## TeO₂ [#19], wavelength: 532
HSE results
HSE06 refractive index at 532 nm: 2.19
birefringence Δn (λ = 532 nm, HSE06 bands): 0.088